Benchmark for K2Mn3(AsO4)3 (C2/c)

### Density
| source | value | notes |
|---|---|---|
| experiment | 4.28 g/cm³ | directly measured density |
| experiment | 4.3 g/cm³ | calculated from X-ray cell |
| r²SCAN+U | 4.22 g/cm³ | calculated |